HSE06 gives yttrium at an interstitial site in silicon (charge 0, spin 3/2, about Td symmetry, nucleus: Si with 4 Si at 2.33 to 2.50 Å and 1 Y at 2.84 Å, 2.84 Å from the atom with the most spin, mean of 6 alike) (remark: the ground state is unsure; probably depends on the cell's size) a net spin on the atom (in its Voronoi cell) of 0.134 electrons, a net s spin on the atom (in its PAW sphere) of 0.001 electrons, a net p spin on the atom (in its PAW sphere) of 0.029 electrons and a net d spin on the atom (in its PAW sphere) of 0.004 electrons. r2SCAN on HSE06 geometries predicts that a missing indium atom in indium(III) phosphide (charge -2, spin 1/2, about C3v symmetry, nucleus: In with 4 P at 2.55 to 2.58 Å, 2.56 Å from the atom with the most spin, mean of 3 alike) has a net spin on the atom (in its Voronoi cell) of 0.002 electrons. DD-PBE0 on HSE06 geometries predicts that the complex formed by oxygen-site nitrogen and silicon-site boron in quartz (silicon dioxide) (space group No. 154) (charge +1, spin 1/2, about C1 symmetry, nucleus: Si with 3 O at 1.59 to 1.60 Å and 1 N at 1.89 Å, 1.89 Å from the atom with the most spin) has a net spin on the atom (in its Voronoi cell) of -0.001 electrons. PBEsol on HSE06 geometries gives carbon-site chlorine in 4H-silicon carbide (4H polytype, charge 0, spin 1/2, on the hexagonal site of C, about Cs symmetry, nucleus: Si with 3 C at 1.83 Å, 1 Cl at 2.51 Å and 3 Si at 2.63 to 2.64 Å, with the most spin) a net spin on the atom (in its Voronoi cell) of 0.280 electrons. r2SCAN on HSE06 geometries predicts that hafnium-site silicon in monoclinic hafnium dioxide (space group No. 14) (charge -1, spin 1/2, about C1 symmetry, nucleus: Hf with 7 O at 2.03 to 2.24 Å, 3.46 Å from the atom with the most spin) has a net spin on the atom (in its Voronoi cell) of 0.010 electrons. PBEsol on HSE06 geometries gives Ti on Si's site in β-Si3N4 (space group P63/m) (charge -1, spin 1/2, about Cs symmetry, nucleus: Si with 4 N at 1.67 to 1.76 Å, 2.97 Å from the atom with the most spin) a net spin on the atom (in its Voronoi cell) of 0.008 electrons.